Calculations on BaY3F11 (space group Pmma) with r2SCAN meta-GGA yield an electric field gradient V$_{zz}$ at Ba of 5.83 ×10²¹ V/m², an asymmetry parameter of the electric field gradient at Ba of 0.81, a Ba quadrupolar coupling magnitude of 33.3 MHz and a highest Ba NQR frequency of 18.4 MHz.

With r2SCAN meta-GGA, we obtain for Ti2Ta2Rh (space group I4/mmm) an electric field gradient V$_{zz}$ at Ti of -0.16 ×10²¹ V/m², an asymmetry parameter of the electric field gradient at Ti of 0.00, a Ti quadrupolar coupling magnitude of 0.984 MHz, a highest Ti NQR frequency of 0.211 MHz, an electric field gradient V$_{zz}$ at Ta of 16.3 ×10²¹ V/m² and an asymmetry parameter of the electric field gradient at Ta of 0.00.

Calculations on NbFe4Ni (space group F-43m) with r2SCAN meta-GGA yield an electric field gradient V$_{zz}$ at Nb of 0.00 ×10²¹ V/m², an electric field gradient V$_{zz}$ at Fe of -6.12 ×10²¹ V/m², an asymmetry parameter of the electric field gradient at Fe of 0.00 and an electric field gradient V$_{zz}$ at Ni of 0.00 ×10²¹ V/m².

With r2SCAN meta-GGA, we obtain for Dy$_{3}$O$_{7}$Re (space group C222$_{1}$) an electric field gradient V$_{zz}$ at Re of -14.9 ×10²¹ V/m², an asymmetry parameter of the electric field gradient at Re of 0.88, a Re quadrupolar coupling magnitude of 697 MHz and a highest Re NQR frequency of 188 MHz.

Calculations on BrCLiO$_{2}$ (space group Pmmn) with r2SCAN+rVV10 yield an electric field gradient V$_{zz}$ at O of 7.41 ×10²¹ V/m², an asymmetry parameter of the electric field gradient at O of 0.01, an O quadrupolar coupling magnitude of 4.59 MHz, a highest O NQR frequency of 1.38 MHz, an electric field gradient V$_{zz}$ at Br of -4.45 ×10²¹ V/m² and an asymmetry parameter of the electric field gradient at Br of 0.53.

With r2SCAN+rVV10, we obtain for Ga2TeSeS (space group Cc) an electric field gradient V$_{zz}$ at Te of -51.8 ×10²¹ V/m², an asymmetry parameter of the electric field gradient at Te of 0.42, an electric field gradient V$_{zz}$ at Se of -19.0 ×10²¹ V/m², an asymmetry parameter of the electric field gradient at Se of 0.29, an electric field gradient V$_{zz}$ at S of -11.2 ×10²¹ V/m² and an asymmetry parameter of the electric field gradient at S of 0.09.

With r2SCAN+rVV10, we obtain for BiSe$_{2}$Sr$_{4}$ (space group Cmcm) an electric field gradient V$_{zz}$ at Bi of -34.7 ×10²¹ V/m², an asymmetry parameter of the electric field gradient at Bi of 0.57, a Bi quadrupolar coupling magnitude of 354 MHz, a highest Bi NQR frequency of 57.3 MHz, an electric field gradient V$_{zz}$ at Se of 2.31 ×10²¹ V/m² and an asymmetry parameter of the electric field gradient at Se of 0.15.

With r2SCAN+U, we obtain for K2Fe(TeO4)2·2H2O (space group P-1) an electric field gradient V$_{zz}$ at Te of -5.10 ×10²¹ V/m² and an asymmetry parameter of the electric field gradient at Te of 0.87.

With r2SCAN meta-GGA, we obtain for Au$_{8}$SiZn$_{2}$ (space group Cm) an electric field gradient V$_{zz}$ at Zn of 5.05 ×10²¹ V/m², an asymmetry parameter of the electric field gradient at Zn of 0.66, a Zn quadrupolar coupling magnitude of 14.9 MHz, a highest Zn NQR frequency of 4.17 MHz, an electric field gradient V$_{zz}$ at Si of -2.17 ×10²¹ V/m² and an asymmetry parameter of the electric field gradient at Si of 0.39.

With r2SCAN meta-GGA, we obtain for AgO$_{6}$Se$_{2}$Sr (space group C2/c) an electric field gradient V$_{zz}$ at Se of -34.5 ×10²¹ V/m² and an asymmetry parameter of the electric field gradient at Se of 0.13.

Calculations on Fe$_{6}$Ge$_{6}$Mn (space group P6/mmm) with r2SCAN meta-GGA yield an electric field gradient V$_{zz}$ at Mn of -0.61 ×10²¹ V/m², an asymmetry parameter of the electric field gradient at Mn of 0.00, a Mn quadrupolar coupling magnitude of 4.86 MHz, a highest Mn NQR frequency of 1.46 MHz, an electric field gradient V$_{zz}$ at Fe of -4.35 ×10²¹ V/m² and an asymmetry parameter of the electric field gradient at Fe of 0.12.

With r2SCAN meta-GGA, we obtain for AlB$_{2}$Ru$_{5}$Zr$_{2}$ (space group P4/mbm) an electric field gradient V$_{zz}$ at Zr of 6.47 ×10²¹ V/m², an asymmetry parameter of the electric field gradient at Zr of 0.73, a Zr quadrupolar coupling magnitude of 27.6 MHz, a highest Zr NQR frequency of 7.63 MHz, an electric field gradient V$_{zz}$ at Al of 0.87 ×10²¹ V/m² and an asymmetry parameter of the electric field gradient at Al of 0.00.

With r2SCAN meta-GGA, we obtain for CHf$_{6}$O (space group P$\bar{3}$1c) an electric field gradient V$_{zz}$ at Hf of -20.5 ×10²¹ V/m², an asymmetry parameter of the electric field gradient at Hf of 0.36, a Hf quadrupolar coupling magnitude of 1666 MHz, a highest Hf NQR frequency of 352 MHz, an electric field gradient V$_{zz}$ at C of -0.32 ×10²¹ V/m² and an asymmetry parameter of the electric field gradient at C of 0.00.

Calculations on Ba$_{2}$GeTe$_{4}$ (space group Ama2) with r2SCAN+rVV10 yield an electric field gradient V$_{zz}$ at Ge of 1.20 ×10²¹ V/m², an asymmetry parameter of the electric field gradient at Ge of 0.99, a Ge quadrupolar coupling magnitude of 5.70 MHz and a highest Ge NQR frequency of 0.870 MHz.

With r2SCAN meta-GGA, we obtain for cubic Laves phase Rh$_{2}$Sr an electric field gradient V$_{zz}$ at Sr of 0.00 ×10²¹ V/m², an electric field gradient V$_{zz}$ at Rh of -2.09 ×10²¹ V/m² and an asymmetry parameter of the electric field gradient at Rh of 0.00.

Calculations on Zn2YLaGe2 (space group P63/mmc) with r2SCAN meta-GGA yield an electric field gradient V$_{zz}$ at La of 5.66 ×10²¹ V/m², an asymmetry parameter of the electric field gradient at La of 0.00, a La quadrupolar coupling magnitude of 28.2 MHz, a highest La NQR frequency of 6.04 MHz, an electric field gradient V$_{zz}$ at Zn of 2.87 ×10²¹ V/m² and an asymmetry parameter of the electric field gradient at Zn of 0.00.